We ran r²SCAN+D4 on Bi2Ba5OSe [No. 123] and found that its median energy of the optical transitions is 3.669 eV.

We ran SCAN on ordered Mg0.25Cd0.75Se0.25Te0.75 [No. 156] ((0001) biaxial strain, ε = -3.6%) and found that its median energy of the optical transitions is 4.962 eV, its energy relative to the unstrained cell is 20.56 meV/atom and its mean in-plane stress, positive in tension is -2.749 GPa.

We ran r2SCAN on Ga6As3P2Sb [No. 8] (+3% strain along the [001] axis, no transverse cell relaxation) and found that its median energy of the optical transitions is 3.302 eV, its energy relative to the unstrained cell is 8.768 meV/atom and its uniaxial stress, positive in tension is 4.102 GPa.

When β-MoSi2 [P6222] (-1.5% uniaxial strain along [11-20]) is calculated with r2SCAN, the median energy of the optical transitions is 3.399 eV, the energy relative to the unstrained cell is 3.945 meV/atom and the uniaxial stress, positive in tension is -6.311 GPa.

When rock-salt SnTe [No. 225] (+1.5% strain along the [111] axis, no transverse cell relaxation) is calculated with mBJ, the median energy of the optical transitions is 1.614 eV.

When CuC2N3 [No. 63] is calculated with HSE06+BSE, the median energy of the optical transitions is 5.247 eV.

When orthorhombic SiS2 is calculated with TASK, the median energy of the optical transitions is 9.117 eV.

We ran r2SCAN on Pb4GeS5 [No. 79] and found that its median energy of the optical transitions is 3.253 eV.

When Rb3RhH6 [Fm-3m] (at 3 GPa) is calculated with mBJ, the median energy of the optical transitions is 8.980 eV.

We ran PBEsol on CoNaRb2H6 [No. 164] (+3.6% [0001]/[1-100] shear strain) and found that its median energy of the optical transitions is 5.806 eV, its energy relative to the unstrained cell is 0.309 meV/atom and its shear stress is 0.163 GPa.

We ran r2SCAN on CaSbO3 [No. 148] (+4.5% [11-20]/[0001] shear strain) and found that its median energy of the optical transitions is 6.489 eV, its energy relative to the unstrained cell is 4.717 meV/atom and its shear stress is 2.408 GPa.

When stannite ZnCu2SiS4 ((110) biaxial strain, ε = -1.6%) is calculated with r2SCAN, the median energy of the optical transitions is 6.091 eV, the energy relative to the unstrained cell is 4.836 meV/atom and the mean in-plane stress, positive in tension is -2.631 GPa.

We ran r²SCAN+D3(BJ) on SiSe2 [Ibam] (at 6 GPa) and found that its median energy of the optical transitions is 6.171 eV.

When PbSrGeSe4 [No. 40] is calculated with PBEsol, the median energy of the optical transitions is 3.779 eV.

When CdZn5SiO8 [No. 71] is calculated with PBEsol, the median energy of the optical transitions is 7.764 eV.

We ran TASK on TlLi2AsS4 [No. 121] and found that its median energy of the optical transitions is 7.058 eV.